First-principles data

Formula & Symmetry & System & Functional & Remark & Result \\
\hline
α-quartz silicon(IV) oxide & P3$_{2}$21 & F$_{i}$–Ge$_{Si}$ complex, charge 0, spin 1/2, about C1 symmetry, nucleus: Si with 4 O at 1.60 to 1.67 Å, 1.67 Å from the atom with the most spin & PBEsol on HSE06 geometries & HSE06, which gave the structure, may spread the hole too far & Voronoi atomic spin population ρ -0.003 electrons \\
diamond cubic Si & Fd-3m & Pt on Si's site next to interstitial F, charge 0, spin 1/2, about Cs symmetry, nucleus: Pt with 4 Si at 2.25 to 2.35 Å, part of the defect and with the most spin & HSE06 & sensitive to the k-mesh & Voronoi atomic spin population ρ 0.203 electrons; s-projected spin magnetization within the atom's PAW sphere -0.003 electrons; p-projected spin magnetization within the atom's PAW sphere 0.028 electrons; d-orbital spin population in the atom's PAW sphere 0.048 electrons \\
4H-SiC & P63mc & N on C's site next to interstitial F, 4H polytype, charge +1, spin 1/2, on the quasi-cubic site of C, about Cs symmetry, nucleus: Si with 4 C at 1.87 to 1.91 Å, 2.44 Å from the atom with the most spin & PBEsol on HSE06 geometries & this charge is never the stable one & Voronoi atomic spin population ρ 0.003 electrons \\
beta-trisilicon tetranitride & P6$_{3}$/m & H$_{i}$ center, charge 0, spin 1/2, about C3h symmetry, nucleus: Si with 4 N at 1.73 to 1.74 Å, 3.96 Å from the atom with the most spin, mean of 6 alike & DD-PBE0 on HSE06 geometries & this charge is never the stable one & Voronoi atomic spin population ρ 0.000 electrons \\
monoclinic HfO2 & P21/c & Y on Hf's site, charge +1, spin 1, about C1 symmetry, nucleus: Hf with 7 O at 2.04 to 2.18 Å, 3.82 Å from the atom with the most spin & DD-PBE0 on HSE06 geometries & a lower, rearranged state exists & Voronoi atomic spin population ρ -0.025 electrons \\
diamond (carbon) & - & Va$_{C}$–N$_{C}$ complex, charge -2, spin 1/2, about Cs symmetry, nucleus: C with 4 C at 1.54 to 1.56 Å, 2.46 Å from the atom with the most spin, mean of 2 alike & r2SCAN on HSE06 geometries & - & Voronoi atomic spin population ρ 0.026 electrons \\